DFT results

| Compound | Symmetry | Case | Theory | Remark | Result |
|---|---|---|---|---|---|
| zinc-blende Ge0.5Si0.5 | F-43m | lithium incorporated on the germanium sublattice | HSE06 | not converged with the cell's size; may be too deep; a charge may not be stable; a less sure level | charge-state transition level (+1/0) referenced to the VBM 0.24 eV; donor ionization energy (+1/0) 0.86 eV |
| an antiparallel bilayer of CdI2-type CaBr2 midway between AbC AcB and AbC BaC stacking | - | sites lettered from the bottom, anions in capitals | LDA | not checked against measurements | energy measured from that of the AbC AcB stacking sequence 14.69 meV per unit cell; vertical distance between the nearest atomic planes of adjacent layers 3.140 Å |
| gas-phase conversion of GeCl(OCH3)3 to Ge(OCH3)4 via protonolysis by CH3OH with release of HCl | - | - | transition-state theory with Eckart tunneling on PBE0-D3(BJ)//ωB97X-D3(BJ) | the same calculation in ωB97M-V missed its lab check on rates | decadic logarithm of the reaction rate constant in cm³ per molecule per second at 100 °C in the high-pressure limit -22.3; decadic logarithm of the reaction rate constant in cm³ per molecule per second at 200 °C in the high-pressure limit -20.7; decadic logarithm of the reaction rate constant in cm³ per molecule per second at 300 °C in the high-pressure limit -19.7; decadic logarithm of the reaction rate constant in cm³ per molecule per second at 400 °C in the high-pressure limit -18.9 |
| amorphous gallium-zinc oxide (2:1 Ga:Zn) | - | 13 O atoms (those within 4 Å of the defect) at an O vacancy holding one H (charge +1; as H on metal; the missing O was bonded to 2 Ga and 1 Zn; nearest metals Ga at 1.7 Å, Zn at 3.0 Å, Ga at 3.0 Å, Ga at 3.2 Å and Ga at 3.5 Å) | r2SCAN | not checked against measurements; a learned potential made the glass; includes a lasting rearrangement of the glass; without the cell's charged background, about 0.2 eV higher per unit of positive charge | average initial-state O 1s core-level binding energy shift relative to the same atoms in the defect-free structure 0.20 eV |
| oxidative attack of H2O2 on the Ge–Si bond of the GeH2F–SiH3 cluster model of SiGe in water | - | microsolvated by 3 additional H2O, c(etchant) = 1 mol/L, oxidation in multiple steps | ωB97M-V/SMD//B3LYP-D4 | this method missed its lab check; in ωB97M-V/SMD it lies below a neighboring minimum, so is no barrier from that side | Gibbs free energy of the first transition state (Si-O bond formation and H transfer) relative to the separated reactants at 25 °C 66.2 kJ/mol |
| cubic Y2O3 | Ia-3 | F on O's site, net spin 1 μB at charge 0 and 0 μB at charge -1, in a metastable form at charge -1 | HISS + one-dimensional multiphonon theory with HSE06 coupling | a lower electronic state was found; such values missed their lab check badly, and real capture can be far faster | direct multiphonon electron capture cross-section at room temperature, charge state 0 3.1e-16 cm² |
| Si_2O≡Si dangling bond near the Si(001)/Al2O3 interface | - | 0.6 Å into the Si from interface 1, the upper (001) face of Si against Al2O3, total charge 0, reaction: Si-H → bare Si + H on a nearby anion | HSE06 + transition-state theory with a kT/h prefactor | one path at one site in one model; this method missed its lab check | decadic logarithm of the forward rate constant in 1/s, corrected for zero-point energy, at 125 °C -11.1; decadic logarithm of the forward rate constant in 1/s, corrected for zero-point energy, at 400 °C -1.1 |
| SiO2 | - | silicon recoil atom, α-quartz type, 4-fold O coordination, 180 atoms per supercell, 0 K, knock-on about 3° off [11-20], at 56° to the vector to a bonded atom, aimed 0.3 Å wide of the Si atom 4.9 Å downrange | r2SCAN molecular dynamics | - | peak kinetic energy of the most energetic secondary recoil for a primary recoil of 32.6 eV 2.4 eV; peak kinetic energy of the most energetic secondary recoil for a primary recoil of 35.7 eV 2.5 eV; peak kinetic energy of the most energetic secondary recoil for a primary recoil of 39.1 eV 1.2 eV; peak kinetic energy of the most energetic secondary recoil for a primary recoil of 42.8 eV 1.5 eV |